DFT results

DFT-r2SCAN predicts that Pt substituting for Ni (site 3 of 3) in MoNi5 (Cmmm) (1 in 30) has a substitution energy of -0.46 eV.